DFT results

With r2SCAN+U, we obtain for BaCaNiF7 (barium calcium nickel fluoride) in #14 a quadrupole coupling size (Ca) of 2.93 MHz, a highest NQR line (Ca) of 0.625 MHz, a field gradient Vzz (Ni) of -19.6 ×10²¹ V/m², a field gradient's asymmetry (Ni) of 0.31, a quadrupole coupling size (Ni) of 76.8 MHz and a highest NQR line (Ni) of 39.0 MHz. Calculations on ScAu2Sb (scandium gold antimonide) in #123 with r²SCAN yield a quadrupole coupling size (Sb) of 591 MHz and a highest NQR line (Sb) of 177 MHz. Calculations on CsRbAgAs (cesium rubidium silver arsenide) in #11 with r2SCAN+rVV10 yield a quadrupole coupling size (As) of 54.1 MHz and a highest NQR line (As) of 28.9 MHz. Calculations on KTi6S8 in P-3 with r²SCAN yield a quadrupole coupling size (Ti) of 14.3 MHz and a highest NQR line (Ti) of 2.76 MHz. Calculations on CsSrAsCl6 in P312 with r2SCAN+rVV10 yield a quadrupole coupling size (Sr) of 25.7 MHz, a highest NQR line (Sr) of 4.28 MHz, a field gradient Vzz (As) of -0.125 ×10²¹ V/m², a field gradient's asymmetry (As) of 0.00, a quadrupole coupling size (As) of 0.936 MHz and a highest NQR line (As) of 0.468 MHz. With r²SCAN, we obtain for Ca2Ir2Al intermetallic in #15 a quadrupole coupling size (Al) of 12.2 MHz and a highest NQR line (Al) of 3.41 MHz. With r²SCAN, we obtain for LaTi2Fe9 intermetallic in #166 a quadrupole coupling size (Ti) of 1.70 MHz and a highest NQR line (Ti) of 0.365 MHz. With r²SCAN, we obtain for Ba2VN3 (barium vanadium nitride) in #63 a quadrupole coupling size (V) of 6.32 MHz and a highest NQR line (V) of 1.34 MHz. Calculations on LuOCl in #166 with r2SCAN+rVV10 yield a quadrupole coupling size (O) of 1.01 MHz, a highest NQR line (O) of 0.302 MHz, a field gradient Vzz (Cl) of 0.65 ×10²¹ V/m², a field gradient's asymmetry (Cl) of 0.00, a quadrupole coupling size (Cl) of 1.28 MHz and a highest NQR line (Cl) of 0.638 MHz. With r2SCAN+rVV10, we obtain for C7H17CoF3N5O6S in #4 a quadrupole coupling size (S) of 4.58 MHz and a highest NQR line (S) of 2.35 MHz. With r2SCAN+U, we obtain for RbMoO(PO4)Cl in #129 a quadrupole coupling size (Mo) of 4.80 MHz, a highest NQR line (Mo) of 1.44 MHz, a field gradient Vzz (P) of 1.05 ×10²¹ V/m², a field gradient's asymmetry (P) of 0.01, a field gradient Vzz (Cl) of 4.41 ×10²¹ V/m² and a field gradient's asymmetry (Cl) of 0.00. Calculations on Bi2MgO5 (bismuth magnesium oxide) in #63 with r²SCAN yield a quadrupole coupling size (Mg) of 5.38 MHz and a highest NQR line (Mg) of 1.55 MHz. Calculations on DyCu3Ga2 intermetallic in #191 with r²SCAN yield a quadrupole coupling size (Ga) of 28.6 MHz and a highest NQR line (Ga) of 14.3 MHz. With r²SCAN, we obtain for Sc5Mg2Pt2In intermetallic in #127 a quadrupole coupling size (In) of 131 MHz and a highest NQR line (In) of 21.8 MHz. With r²SCAN, we obtain for SrZr4(AsO4)6 in #148 a quadrupole coupling size (As) of 15.1 MHz and a highest NQR line (As) of 8.17 MHz. With r2SCAN+rVV10, we obtain for Ca2AsAt in #166 a quadrupole coupling size (As) of 21.8 MHz, a highest NQR line (As) of 10.9 MHz, a field gradient Vzz (At) of 10.4 ×10²¹ V/m² and a field gradient's asymmetry (At) of 0.00.